## NbWSi4 (P21/m), (010) surface, 6.9 Å film
PBEsol results
work function: 4.18 eV

## Al3InP2As2 (P1)
r2SCAN results
effective mass of electrons: 0.35 m₀

## Ti₂O, (101̄0)-oriented slab, thickness ~10 Å, Ge replacing the outermost Ti atoms
PW91 results
work function: 4.45 eV

## Li2RuSb2 (Cmcm), (010) surface, 21.0 Å film
PET-OMAD-S (machine-learned potential) results
surface energy σ: 0.19 J/m2

## monoclinic Ge₄S₂SeTe (Pm)
rVV10 results
length of lattice vector a: 4.608 Å
b-axis lattice constant: 3.914 Å
cell length c: 11.10 Å
calculated density: 4.654 g/cm³
mean NN distance: 2.557 Å
lattice angle β of the conventional cell: 90.13 °

## monoclinic InAl₃AsBi₃ (Cm), (010)-oriented surface, 4.4 Å thick film
PBEsol results
ionisation energy: 4.81 eV

## AuSb2 (Pa-3), neutral Au vacancy, 24-atom cell, Au-rich
MACE-MPA-0 (machine-learned potential) results
formation energy E_f: 1.50 eV

## tetragonal AlBN₂ (P4̄m2)
PBE0 results
theoretical energy band gap: 5.11 eV

## orthorhombic AlGaH₆ (Imma)
PET-OMat-S (machine-learned potential) results
incompressibility: 29 GPa

## Hg3SSeTe (P3m1), (11-20) surface, 8.9 Å film
PBEsol results
theoretical energy band gap: 0.71 eV

## monoclinic In₅GaN₆ (Cm)
LDA results
formation energy per atom: -0.43 eV/atom

## triclinic Mn₄Al₁₁, Cr_Mn (site 1 of 2), sublattice concentration 1/8
PET-OMat-S+D3(BJ) (machine-learned potential) results
substitution energy: 0.57 eV